Crystal & Space group & Method & Result \\
\hline
SnAl$_{3}$Ga$_{2}$Ba$_{5}$ & P$\bar{6}$m2 & r2SCAN & interband ε2 (3 eV) 16; interband ε2 (5 eV) 4.5 \\
PuRbTe$_{2}$ & R$\bar{3}$m & HSE06 & theoretical least direct gap 1.98 eV \\
ordered La$_{3}$AsTe$_{1.5}$Se$_{0.5}$ & C2/m & HSE06 & theoretical band gap with spin-orbit coupling 0.00 eV \\
NiH$_{10}$P$_{4}$O$_{16}$ & P$\bar{1}$ & r2SCAN+U+rVV10 & net moment 0.06 μB/atom \\